First-principles data

1. GaScCu₂O₄ (P3̄m1), 1/1 superlattice: optB88-vdW mean electron mass 0.48 electron masses
2. CsCl-type CsBr (Pm3̄m): DFT-r2SCAN mean electron mass 0.32 electron masses
3. Zr₂CN (C2/m): DFT-r2SCAN mean distance from Zr to its 6 nearest neighbours 2.325 Å
4. Al₂ZnS₄, free-standing 2D crystal: PBE+D3(BJ) lattice constant a 3.627 Å, mean distance to the nearest neighbour 2.273 Å, height between the outermost atoms 9.032 Å
5. NiCoFeMn (Pmmm), 2/2 superlattice: DFT-PBE mean distance from Ni to its 8 nearest neighbours 2.469 Å
6. HfTi₂SiS₈ (Pmmm), 1/1 superlattice: PW91 (remark: doubtful: it includes the strain energy of another functional's geometry) energy of formation -1.10 eV per atom
7. Ga2AlInAs2Sb2 (Pm), 1 + 1 superlattice: PET-OMAD-S (machine-learned potential) volume 27.0 Å³ per atom
8. SrBaO₄ (Amm2), 1/1 superlattice: SevenNet-0 (machine-learned potential) elastic Debye temperature 203.6 K